C₆H₆CuN₈O₄(10-2) slab (P2₁/c, monoclinic), terminated by half a plane of H over half a plane of H and CH, from the bulk band edges | HSE06 | E_vac − E_CBM 2.80 eV
B2 NiGa (Pm-3m), (111) surface, ending in half a plane of Ga over Ni | r2SCAN | vertical relaxation of surface gallium (negative towards the centre of the slab) -0.12 Å
2H-WSe₂, O_Se–O_Se complex | r2SCAN | pair binding energy (positive if bound) for O_Se[0] + O_Se[0] ⇌ (O_Se-O_Se)[0] 0.30 eV
Ti₄Mn₂N (Fd-3m, cubic), V_N[0] defect, N-rich | r2SCAN | energy of formation with atoms fixed at their unrelaxed positions 4.36 eV | variation of the total magnetic moment -1.5 Bohr magnetons
Nb₉VO₂₅(100) slab (I-4, tetragonal), terminated by half a plane of O over NbO₂, from the bulk band edges | r2SCAN | E_vac − E_CBM 5.02 eV
Zr₄C₂TeSe(10-10) slab (P-6m2, hexagonal), terminated by Te (out of Zr₂Te) over 2 Zr (out of Zr₂Se) and 2 C | r2SCAN | vacuum work function 3.67 eV
Ba2TiSnO6 (Fm-3m), Ti vacancy, in the growth that favours it most | r2SCAN with HSE06 band edges | formation energy E_f of the defect with charge +4 for a Fermi level at the top of the valence band 3.15 eV | formation energy E_f of the defect with charge +1 for a Fermi level at the top of the valence band 5.32 eV | formation energy E_f of the defect with charge 0 for a Fermi level at the top of the valence band 6.55 eV | formation energy E_f of the defect with charge -1 for a Fermi level at the top of the valence band 8.14 eV | formation energy E_f of the defect with charge -2 for a Fermi level at the top of the valence band 10.23 eV | formation energy E_f of the defect with charge -4 for a Fermi level at the top of the valence band 12.26 eV
La2MoN4 (P21/c), (010) surface, ending in N over La and LaN2 | r2SCAN | azimuthally averaged tensile surface stress 0.8 N/m
Na₂Mg₂NiH₆ (Pnma, orthorhombic), V_H defect, site 8d at 0.22 0.48 0.87 | r2SCAN with HSE06 band edges | number of unpaired electrons (q = +1) 0.00 | number of unpaired electrons (q = 0) 1 | number of unpaired electrons (q = -1) 0.00
HfZrO₄ (Pc, monoclinic), Ga_Hf–V_O complex, an ordered alloy | PBE0 | pair binding energy (positive if bound) for Ga_Hf[0] + V_O[2+] ⇌ (Ga_Hf-V_O)[2+] 0.79 eV | pair binding energy (positive if bound) for Ga_Hf[−] + V_O[2+] ⇌ (Ga_Hf-V_O)[+] 1.14 eV | pair binding energy (positive if bound) for Ga_Hf[−] + V_O[0] ⇌ (Ga_Hf-V_O)[−] 1.28 eV | pair binding energy (positive if bound) for Ga_Hf[−] + V_O[−] ⇌ (Ga_Hf-V_O)[2−] 1.27 eV | pair binding energy (positive if bound) for Ga_Hf[−] + V_O[2−] ⇌ (Ga_Hf-V_O)[3−] 1.37 eV
Co₂SeS (P2, monoclinic) | r2SCAN+rVV10 | exfoliation energy 26.3 meV/Å² | energy cost per atom of exfoliating a layer 89 meV atom⁻¹ | vacuum potential jump across the isolated layer 0.37 eV | single-layer thickness (outermost atoms, center to center) 2.73 Å | bulk interlayer spacing 5.17 Å
Sr2Cu2CoO2Se2 (I4/mmm), (101) surface, ending in Se over Cu and, on the other side, ending in CoO over Se | r2SCAN | average surface energy of the two slab faces 0.84 J/m2 | filled surface-state position with respect to the VB maximum 0.35 eV | average of the principal surface stresses (mean of both faces, tension positive) 0.9 N/m
cubic Y2O3 (Ia-3), Al on Y's site next to Al on Y's site | HSE06 | pair binding energy (positive if bound) for Al_Y[0] + Al_Y[+] ⇌ (Al_Y-Al_Y)[+] 0.76 eV | pair binding energy (positive if bound) for Al_Y[0] + Al_Y[0] ⇌ (Al_Y-Al_Y)[0] 0.41 eV | pair binding energy (positive if bound) for Al_Y[−] + Al_Y[0] ⇌ (Al_Y-Al_Y)[−] 0.53 eV
AuIn₂(111) slab (Fm-3m, cubic), terminated by In over Au | r2SCAN | azimuthally averaged tensile surface stress 0.8 N/m
MgHg₂S₃ (Cmc2₁, orthorhombic), V_Hg defect | r2SCAN+rVV10 with HSE06 band edges (remark: further charges may be stable) | transition level ε(0/2−) measured from the VBM 0.81 eV | transition level ε(0/2−) measured down from the CBM 0.94 eV
Zn₂GaPN₄ (I-4, tetragonal), Li_Zn defect, site 2c at 0 0.5 0.25 | r2SCAN with HSE06 band edges (remark: further charges may be stable) | emission linewidth at room temperature for electron capture by the 0 charge state 0.55 eV
wurtzite GaN (P63mc), Ca on Ga's site next to Cd on Ga's site | HSE06 (remark: shallow levels aren't counted) | q_max (most positive stable charge) 1 e | lowest stable charge state q_min -2 e
AgAlSiSe₄ (I-4, tetragonal), Ti_Al defect, in the growth that favours it most | r2SCAN+rVV10 with HSE06 band edges | energy of defect formation with the Fermi level at the gap centre 1.11 eV
β-Si₃N₄ (P6₃/m, hexagonal), Ge_Si–Hf_Si complex | HSE06 (remark: shallow levels aren't counted) | q_max (most positive stable charge) 0 e | lowest stable charge state q_min -2 e
anti-bixbyite Mg₃N₂ | r2SCAN | nearest-neighbour Mg–N distance 2.08 Å
K₄Nb₂Si₈O₂₃(110) slab (P-1, triclinic), terminated by O over K, KO, Si and O, from the bulk band edges | r2SCAN | E_vac − E_CBM 2.20 eV
BaTi₄O₉ (Pmmn, orthorhombic), Tiᵢ defect, in the growth that favours it most | r2SCAN with HSE06 band edges (remark: further charges may be stable) | energy of defect formation with the Fermi level at the gap centre -3.35 eV
BaCr2As2 (I4/mmm), (001) surface, ending in half a plane of Ba over As | r2SCAN | vacuum work function 1.40 eV
LaCmO₂Br₂ (P4mm, tetragonal) | r2SCAN+rVV10 | energy above hull (E_hull) 9 meV atom⁻¹ | energy of cohesion 6.04 eV/atom | mass per unit volume 7.76 g/cm³ | total magnetic moment 0.00 μB per formula unit | spin-orbit-corrected formation energy per atom -3.188 eV/atom